crystal  symmetry  case  functional  result
C4H8N2O4  C2/m  +2.4% shear strain between [100] and [010]  PET-MAD-S 1.6+D3(BJ) (machine-learned potential)  E_strained − E_unstrained 0.205 meV atom⁻¹; shear stress component 0.294 GPa
Y₅LaAs₆  No. 12  +2% (010) biaxial strain  PET-MAD-S 1.6 (machine-learned potential)  E_strained − E_unstrained 9.326 meV atom⁻¹; average in-plane stress (σxx + σyy)/2 (tensile > 0) 2.786 GPa
SnTi₂  No. 194  [11̄00]–[0001] shear strain: +2.4%  PET-MAD-S 1.6 (machine-learned potential)  E_strained − E_unstrained 1.820 meV atom⁻¹; shear stress component 1.313 GPa
Fe3Al  Fm-3m  -3.6% uniaxial strain along [111]  PET-OMat-S (machine-learned potential)  E_strained − E_unstrained 15.26 meV atom⁻¹; uniaxial stress σ (positive in tension) -12.12 GPa